First-principles data

Within r²SCAN, hexagonal palladium tin antimonide (Pd2SnSb) in P-6m2 is found to have a DOS at the Fermi level of 0.35 per eV per atom.